Computed values

We ran r2SCAN on the (110) surface of HfPd2 (I4/mmm) (remark: on (110), with the saddle 0.78 eV below the gas) and found that its E<sub>a</sub>(H<sub>2</sub>O(g) dissociative adsorption, r2SCAN) is 0.00 eV.

When the (001) surface of HfZr2N (Cmc21) is calculated with the study of a molecule's splitting in DFT (r²SCAN, on a path from the gas that only a learned potential relaxed) (remark: on the second side of (001)), the E<sub>a</sub>(H<sub>2</sub>O(g) dissociative adsorption, r2SCAN) is 0.00 eV.

We ran r2SCAN on the (0001) surface of TaCo (R-3m) (remark: on the TaCo side of (0001), with the saddle 0.63 eV below the gas) and found that its E<sub>a</sub>(H<sub>2</sub>O(g) dissociative adsorption, r2SCAN) is 0.00 eV.

When the HfZrN(10-11) surface (P3m1) is calculated with r2SCAN (remark: on the HfN side of (10−11), with the saddle 0.55 eV below the gas), the E<sub>a</sub>(H<sub>2</sub>O(g) dissociative adsorption, r2SCAN) is 0.00 eV.